Zr$_6$C$_3$N$_2$ (C2/m, monoclinic), neutral nitrogen vacancy (V$_{N}$), 33-atom cell, from the pure elements
functional: DFT-PBEsol
ΔE$_f$: 3.89 eV

Hf$_2$Zn$_3$In (Fmmm, orthorhombic), neutral antisite indium on the hafnium sublattice (In$_{Hf}$) (next to 2 Hf, 2 In and 10 Zn), 36-atom cell, from the pure elements
functional: DFT-PBEsol
ΔE$_f$: 1.14 eV

TaMoSe$_4$, neutral antisite molybdenum on the tantalum sublattice (Mo$_{Ta}$) in a sheet, 36-atom cell, from the pure elements
functional: MS0
remark: doubtful: it includes the strain energy of another functional's geometry
ΔE$_f$: 0.40 eV

Hg$_2$Zn$_4$SeTe$_5$ (P3m1, trigonal), neutral tellurium vacancy (V$_{Te}$) (site 1 of 5), 36-atom cell, from the pure elements
functional: hybrid DFT (HSE06)
remark: doubtful: it includes the strain energy of another functional's geometry
ΔE$_f$: 3.19 eV

Tl$_2$HgSiTe$_4$ (I-42m, tetragonal), neutral hydrogen interstitial (H$_{i}$), 32-atom cell, from the pure elements
functional: DFT-PBEsol
ΔE$_f$: 0.78 eV

In$_4$GaBAs$_6$ (P1, triclinic), neutral arsenic vacancy (V$_{As}$) (site 5 of 6), 36-atom cell, from the pure elements
functional: r2SCAN+D3(BJ)
remark: doubtful: it includes the strain energy of another functional's geometry
ΔE$_f$: 1.78 eV

Zr$_2$Mo$_3$Si$_4$ (P2$_1$/c, monoclinic), neutral molybdenum vacancy (V$_{Mo}$) (14-fold site), 36-atom cell, from the pure elements
functional: DFT-PBEsol
ΔE$_f$: 2.02 eV

Ca$_2$GeP$_2$ (Cmc2$_1$, orthorhombic), neutral antisite phosphorus on the germanium sublattice (P$_{Ge}$), 30-atom cell, from the pure elements
functional: DFT (r2SCAN)
ΔE$_f$: 0.62 eV